Simulation summary

compound; space group; functional; result
tetragonal AuPtZn2; #123; DFT (PBE); "shear modulus 31.4 GPa; Young's modulus 88 GPa"
tetragonal Cu3Ru2ScZn4; #123; r2SCAN meta-GGA; "largest atomic moment 0.20 μB; magnetisation 0.03 T; size of the spin polarisation at Fermi level 14 %; lead of parallel spins over the best other order 2 meV per magnetic atom"
hexagonal C4GaMo2V3; #187; r2SCAN meta-GGA; energy of formation -0.4 eV per atom
monoclinic LaSiTe3; #14; r2SCAN+rVV10; volume 32 Å³ per atom